{"formula": "[Mg(HO2)(H2O)5]⁺(aq)", "case": "octahedral, singlet, ligand bound by 1 O, protonated at O; ligand, in any protonation state: peroxide", "xc": "ωB97M-V/SMD//B3LYP-D4 with no outer waters", "Mg-O(ligand) bond order (Wiberg)": 0.13, "Mg–O(water) Wiberg bond order": 0.09}